DFT results

formula, functional, result
"In₀.₁₂₅Al₀.₈₁₂₅Ga₀.₀₆₂₅As₀.₈₇₅Sb₀.₁₂₅–AlAs₀.₁₈₇₅Sb₀.₈₁₂₅ heterointerface, coherently strained to (001)-oriented InP", HSE06 with spin–orbit coupling, band offset CBM(second layer) − CBM(first layer) 0.078 eV; band offset VBM(first layer) − VBM(second layer) -0.495 eV; calculated band gap Eg of the first layer 1.615 eV; calculated band gap Eg of the second layer 1.197 eV
"In₀.₁₂₅Ga₀.₈₇₅As₀.₁₈₇₅Sb₀.₈₁₂₅–CdS₀.₇₅Te₀.₂₅ heterointerface, coherently strained to (110)-oriented InAs", HSE06 with spin–orbit coupling, band offset VBM(first layer) − VBM(second layer) 1.276 eV; calculated band gap Eg of the first layer 0.394 eV; calculated band gap Eg of the second layer 1.378 eV